Calculated properties

According to HSE06 (partly with r²SCAN force constants) + T-matrix and Boltzmann transport, zinc-site vanadium in zinc(II) oxide (charge +1, 2 unpaired electrons, no free-carrier scattering, averaged over directions) (remark: the same calculation in r2SCAN missed its lab check on dopants that give free carriers; the defect's scattering is probably a little low; leaves out scattering by the defect's spin or reorientation) has a concentration of defects at which the phonon thermal conductivity at 300 K falls by 10% of 1.2e+20 cm⁻³.

According to r²SCAN + T-matrix and Boltzmann transport, the gallium monovacancy (V_Ga) in IGZO (R3m) (ordered model, charge -3, no free-carrier scattering, averaged over directions) (remark: this method missed its lab check on dopants that give free carriers; the defect's scattering is probably a little low; the real, disordered material conducts heat much less well; a lower structure may have been missed; this charge state may not be the stable one) has a concentration of defects at which the phonon thermal conductivity at 300 K falls by 50% of 2.9e+20 cm⁻³.

According to PBEsol (partly with r²SCAN force constants) + T-matrix and Boltzmann transport, silicon-site lanthanum in 4H-carborundum (P6$_{3}$mc) (4H polytype, quasi-cubic (k) Si site, neutral, 1 unpaired electron, averaged over directions) (remark: the same calculation in r2SCAN missed its lab check; leaves out scattering by the defect's spin or reorientation; from a small supercell, whose images affect the defect strongly; the force constants are rough; sensitive to a small gap between the defect's levels) has a concentration of defects at which the phonon thermal conductivity at 300 K falls by 10% of 1.2e+18 cm⁻³ and a concentration of defects at which the phonon thermal conductivity at 300 K falls by 50% of 2.5e+19 cm⁻³.

At the PBEsol (partly with r²SCAN force constants) + T-matrix and Boltzmann transport level, selenium-site carbon in zinc(II) selenide (charge -2, no free-carrier scattering) (remark: the same calculation in r2SCAN missed its lab check on dopants that give free carriers; the defect's scattering is probably a little low) shows a concentration of defects at which the phonon thermal conductivity at 300 K falls by 10% of 3.6e+19 cm⁻³ and a concentration of defects at which the phonon thermal conductivity at 300 K falls by 50% of 6.1e+20 cm⁻³.

At the PBEsol (partly with r²SCAN force constants) + T-matrix and Boltzmann transport level, oxygen-site selenium in cassiterite (stannic oxide) (neutral, Se relaxed off the site, averaged over directions) (remark: the same calculation in r2SCAN missed its lab check) shows a concentration of defects at which the phonon thermal conductivity at 300 K falls by 10% of 1.9e+19 cm⁻³ and a concentration of defects at which the phonon thermal conductivity at 300 K falls by 50% of 2.8e+20 cm⁻³.

At the PBEsol (partly with r²SCAN force constants) + T-matrix and Boltzmann transport level, boron at an interstitial site in wurtzite beryllia (P6$_{3}$mc) (charge +3, no free-carrier scattering, averaged over directions) (remark: the same calculation in r2SCAN missed its lab check on dopants that give free carriers; the defect's scattering is probably a little low) shows a concentration of defects at which the phonon thermal conductivity at 300 K falls by 10% of 5.3e+18 cm⁻³ and a concentration of defects at which the phonon thermal conductivity at 300 K falls by 50% of 6.5e+19 cm⁻³.